Simulation summary

- Y2O2(O2) (C2/m): r2SCAN formation energy from the elements -3.24 eV atom⁻¹